{"formula": "Ni3GaTe2", "sg": "P6_3/mmc", "case": "atomically thin sheet, 4 layers", "xc": "v2-sregTM", "work function [eV]": 4.36}
{"formula": "VSn2(0001) slab", "sg": "P6_222", "case": "4.9 Å film", "xc": "HSE06", "work function [eV]": 4.20}
{"formula": "D019 Co3Pt(0001) slab", "case": "8.2 Å film", "xc": "TASK", "work function [eV]": 4.53}
{"formula": "Ta2Rh(100) slab", "sg": "I4/mcm", "case": "12.5 Å film", "xc": "r²SCAN", "work function [eV]": 4.02}
{"formula": "MoPd5", "sg": "Cmmm", "case": "(010) surface, 17.4 Å film", "xc": "MS-B86bl", "work function [eV]": 4.37}
{"formula": "Ta5Mo2", "case": "(001) thin film, about 14 Å thick ({310} on the underlying cubic axes), with Hf for the outermost Ta", "xc": "HSE06", "work function [eV]": 3.36}
{"formula": "CeTeCl(001) slab", "sg": "P4/nmm", "case": "8.1 Å film", "xc": "PBEsol+SOC", "work function [eV]": 4.68}
{"formula": "MnGaAl2(100) slab", "sg": "I4/mmm", "case": "5.6 Å film", "xc": "SOGGA", "work function [eV]": 4.58}
{"formula": "Ta4Ru(110) slab", "sg": "I4/m", "case": "5.1 Å film", "xc": "MGGAC", "work function [eV]": 4.21}
{"formula": "CoPtCuAl5", "case": "(110) thin film, about 8 Å thick, with Ti for the outermost Al", "xc": "PBEsol", "work function [eV]": 4.34}
{"formula": "La3B2N4", "sg": "Immm", "case": "(100) surface, 7.2 Å film", "xc": "r2SCAN+SOC", "work function [eV]": 2.82}
{"formula": "SrGa2Si2", "sg": "P-3m1", "case": "(11-20) surface, 6.3 Å film", "xc": "sX-LDA", "remark": "doubtful: this k-mesh is coarse for a metal", "work function [eV]": 3.85}
{"formula": "HfN", "sg": "P63/mmc", "case": "(10-10) surface, 10.8 Å film", "xc": "rev-vdW-DF2", "work function [eV]": 3.79, "experiment": "HfN (Fm-3m): work function 3.7 eV"}
{"formula": "HfMoSb4", "sg": "Cm", "case": "(010) surface, 5.4 Å film", "xc": "r²SCAN", "work function [eV]": 4.32}
{"formula": "CrRh5(10-10) slab", "sg": "P-62m", "case": "16.0 Å film", "xc": "r²SCAN", "work function [eV]": 4.46}
{"formula": "TiV2Mo(110) slab", "sg": "Fm-3m", "case": "4.3 Å film", "xc": "HSEsol", "work function [eV]": 4.42}